Simulation summary

PBEsol run on Ga4N3As in P3m1, -3% axial strain in the [1-100] direction finished: lowest optical phonon at the zone centre (negative if imaginary) = 44.61 cm⁻¹
PBEsol run on Ag3UO4 in I4/mmm finished: lowest optical phonon at the zone centre (negative if imaginary) = -39.59 cm⁻¹
HISS+SOC run on IrGe2 in P6/mmm finished: lowest optical phonon at the zone centre (negative if imaginary) = -112.3 cm⁻¹
PET-OMat-S (machine-learned potential) run on Ga2AlNP2 in Imm2 finished: lowest optical phonon at the zone centre (negative if imaginary) = 94.23 cm⁻¹, mean lattice thermal conductivity at 300 K = 26.45 W/(m K), mean lattice thermal conductivity at 300 K with a single isotope of each element = 27.07 W/(m K)
r2SCAN+D3(BJ) run on GaAlWO6 in P-31c, using the InAlWO6 cell parameters finished: lowest optical phonon at the zone centre (negative if imaginary) = -87.54 cm⁻¹, mean electronic relative permittivity = 4.905, long-wavelength refractive index (mean over directions) = 2.215, birefringence (extraordinary less ordinary index) = -0.122
HSE06 run on Mg3Cd2Se5 in I-4m2, using the Mg3Hg2Se5 cell parameters finished: lowest optical phonon at the zone centre (negative if imaginary) = 41.69 cm⁻¹
r2SCAN run on Al7N4Sb3 in R3m finished: lowest optical phonon at the zone centre (negative if imaginary) = -32.18 cm⁻¹
PBEsol run on ZrCu2Ge in P63/mmc finished: lowest optical phonon at the zone centre (negative if imaginary) = 98.05 cm⁻¹, resistivity from phonons at 300 K (in the basal plane) = 32.37 μΩ cm, resistivity from phonons at 300 K (along c) = 45.87 μΩ cm, electron-phonon coupling constant λ = 0.152, electrons' mean free path at 300 K = 14.86 nm